Simulation summary

## Sc3GaO (Pm-3m)
RPA on RPBE's orbitals, for r2SCAN's lowest face results
E_surf (RPA): 1.33 J/m^2

## SrGaP (Pnma)
r2SCAN results
ΔE vs. competing phases: 252 meV atom⁻¹
energy of cohesion: 3.38 eV/atom
N(EF): 0.14 per eV per atom

## La₂Y₂O (P4/mmm), (1 1 1) face
r2SCAN+rVV10 results
work function φ: 3.3 eV

## CrTiSe₄ (P2/m)
r2SCAN results
formation energy: -1.0 eV/atom

## In₃AlAs₄ (P4̄3m), (1 0 0) face
r2SCAN results
remark: on (100), C next to In, H to As
r2SCAN E_act for CH₄_ads dissociation: 1.97 eV
ΔE‡_diss from CH₄(g) (r²SCAN): 1.897 eV
r²SCAN co-adsorption energy of adjacent CH₄ fragments: 0.44 eV
r2SCAN TS energy for CH₄ dissociation relative to the gas-phase molecule and clean surface: 1.90 eV

## indium orthoniobate (P2/c)
r2SCAN+rVV10, averaged at 300 K results
avg. mh*: 2.57 m_0

## Sc₁₇HfB₃₆ (R3̄m), (101̄1) face
r2SCAN results
surface formation energy: 2.9 J/m^2

## SrPbO2 (C2/c)
DD-RSH-CAM with spin-orbit coupling results
computed DD-RSH-CAM Eg(min. direct) − Eg(fundamental): 0.00 eV

## Ba2MgAsP (C2/m)
a search for surface states (r2SCAN) results
computed total in-gap energy width of surface states: 0.02 eV
computed in-gap extent of occupied surface states above the bulk VBM: 0.02 eV
computed extension of empty surface states into the gap from the conduction band edge: 0.00 eV

## Si2Te (I-42m)
r2SCAN+rVV10 results
ρ_calc: 3.93 g/cm^3
ΔE vs. competing phases: 128 meV atom⁻¹
energy of cohesion: 3.97 eV/atom

## CuGaOS (P4/nmm)
HSE06 results
computed smallest direct band-gap energy Eg,dir: 0.48 eV
computed band gap including spin-orbit coupling: 0.40 eV

## Ba₂SrB₁₈ (P4/mmm), Mg at an interstitial site
r2SCAN results
Mg binding energy (one added atom): -2.87 eV
voltage for inserting one magnesium atom: -1.44 V
lattice volume expansion due to a single magnesium interstitial: 7.1 Å³
change in the cell's net magnetic moment due to a single magnesium interstitial: 0.00 μB

## PdGa (P213), (100) surface
r2SCAN results
meta-GGA (r2SCAN) adsorption energy for *C: 4.12 eV
CH₃ adsorption energy (r2SCAN): 0.81 eV
r2SCAN adsorption energy of C relative to that of CH₃: 3.31 eV

## Bi₃AlO₆ (Cmc2₁)
HSE06 results
formation energy: -1.5 eV/atom

## CoRuAl2 (P4/mmm)
r2SCAN results
formation energy: -0.6 eV/atom

## Mg2Pt2Ga (Immm)
r2SCAN results
total magnetic moment per atom: 0.0 μB per atom